[HISS] GaAl2CuIr4 (space group Fmm2): average DOS within approximately ±0.4 eV of the Fermi level = 0.202 states/eV per atom
[PBEsol] In2Pd12ZrHf (space group I4/mmm): average DOS within approximately ±0.4 eV of the Fermi level = 0.458 states/eV per atom, Voigt–Reuss–Hill shear modulus = 73.93 GPa, VRH-averaged elastic modulus E = 195.6 GPa, max. Γ phonon freq. (computed cell) = 210.5 cm⁻¹, mixing enthalpy with respect to P4/mmm HfPd6In and P4/mmm ZrPd6In = -0.168 meV/atom, Poisson's ratio (Voigt–Reuss–Hill average) = 0.323
[LDA] Ba2PdO3 (space group Immm): average DOS within approximately ±0.4 eV of the Fermi level = 0.254 states/eV per atom
[OFR2] Ti3NbO8 (space group Immm): average DOS within approximately ±0.4 eV of the Fermi level = 0.491 states/eV per atom
[HISS] Pd8Sc2Te (space group P4/mmm), Y_Sc center, 1 in 6: average DOS within approximately ±0.4 eV of the Fermi level = 0.200 states/eV per atom
[SOGGA] IrV11 (space group C2/m), Vac_V (q = 0) center (site 1 of 5), 24-atom cell: average DOS within approximately ±0.4 eV of the Fermi level = 1.304 states/eV per atom
[PBEsol] WCo5 (space group Pm) (remark: doubtful: it relaxed to a cell whose proportions differ from the given one's by over 8%): average DOS within approximately ±0.4 eV of the Fermi level = 1.158 states/eV per atom, spin polarization near E_F = -18.32 %, maximum local spin moment = 1.467 Bohr magnetons
[LDA] Al2Co3Mo3 (space group R32), Pb_Al center, 1 in 8: average DOS within approximately ±0.4 eV of the Fermi level = 0.943 states/eV per atom
[HSE06] RhCaN (space group P4_2/mmc), V_N (q = 0) center, 24-atom cell: average DOS within approximately ±0.4 eV of the Fermi level = 0.440 states/eV per atom
[TASK] HfZrGe2As2 (space group P4mm), neutral Zr-on-Hf antisite, 24-atom cell: average DOS within approximately ±0.4 eV of the Fermi level = 0.277 states/eV per atom
[r2SCAN+SOC] In2CuNb (space group P4/mmm): average DOS within approximately ±0.4 eV of the Fermi level = 0.263 states/eV per atom
[r2SCAN] Hf2YCa3As6 (space group C2/m), V_As (q = 0) center (site 2 of 2), 36-atom cell: average DOS within approximately ±0.4 eV of the Fermi level = 0.122 states/eV per atom
[HSE06] TaYN2 (space group P6_3/mmc), Lu_Y center, 1 in 8: average DOS within approximately ±0.4 eV of the Fermi level = 0.023 states/eV per atom
[HSE06] In2La6NO (space group Fm-3m), Sn_In center, 1 in 8 (remark: doubtful): average DOS within approximately ±0.4 eV of the Fermi level = 0.397 states/eV per atom
[r2SCAN+D3(BJ)] PtZrSe3Te (space group Cm): average DOS within approximately ±0.4 eV of the Fermi level = 0.198 states/eV per atom
[HISS] In3Rh2Sc3 (space group P-62m): average DOS within approximately ±0.4 eV of the Fermi level = 0.438 states/eV per atom
[optB88-vdW] Ag2Nb3 (space group Fmmm): average DOS within approximately ±0.4 eV of the Fermi level = 0.674 states/eV per atom
[GAM] La2CaSbN (space group P4/mmm), V_La (q = 0) center, 30-atom cell: average DOS within approximately ±0.4 eV of the Fermi level = 0.895 states/eV per atom
[PBEsol] MoAg2Br6, freestanding sheet: average DOS within approximately ±0.4 eV of the Fermi level = 0.488 states/eV per atom, spin polarization near E_F = 72.54 %, maximum local spin moment = 1.650 Bohr magnetons
[HSE06] Pd13Te3 (space group Fd-3m): average DOS within approximately ±0.4 eV of the Fermi level = 0.407 states/eV per atom
[PBEsol] CuAgFeO4 (space group Imma): average DOS within approximately ±0.4 eV of the Fermi level = 0.499 states/eV per atom, spin polarization near E_F = -42.84 %, maximum local spin moment = 1.837 Bohr magnetons
[HSEsol] VNbSi (space group Pnma): average DOS within approximately ±0.4 eV of the Fermi level = 0.315 states/eV per atom
[PBEsol] Al5Ag3 (space group P1), V_Al (q = 0) center (site 3 of 5), 32-atom cell (remark: doubtful): average DOS within approximately ±0.4 eV of the Fermi level = 0.342 states/eV per atom
[PBEsol] Al6Ni2CoRu3 (space group Amm2) (remark: doubtful): average DOS within approximately ±0.4 eV of the Fermi level = 0.467 states/eV per atom
[LDA] Ag2Au9Mn (space group P4/mmm) (remark: not the ground state): average DOS within approximately ±0.4 eV of the Fermi level = 0.368 states/eV per atom, spin polarization near E_F = -22.60 %, maximum local spin moment = 4.091 Bohr magnetons
[PBEsol] Sn4AuNi2 (space group R-3m): average DOS within approximately ±0.4 eV of the Fermi level = 0.369 states/eV per atom
[TM] BaPtSn3 (space group I4mm): average DOS within approximately ±0.4 eV of the Fermi level = 0.347 states/eV per atom
[HSE06] Ge4Sb2Te5Se (space group Pm): average DOS within approximately ±0.4 eV of the Fermi level = 0.203 states/eV per atom
[HISS] Au5Sn (space group R32): average DOS within approximately ±0.4 eV of the Fermi level = 0.222 states/eV per atom
[LAK] LiBa3Ta2O9 (space group P-3m1), neutral B interstitial, 30-atom cell: average DOS within approximately ±0.4 eV of the Fermi level = 0.119 states/eV per atom
[optPBE-vdW] MnFe5CoNi (space group Immm): average DOS within approximately ±0.4 eV of the Fermi level = 1.144 states/eV per atom, spin polarization near E_F = -8.90 %, maximum local spin moment = 2.515 Bohr magnetons
[LDA] Al12Re (space group Im-3): average DOS within approximately ±0.4 eV of the Fermi level = 0.251 states/eV per atom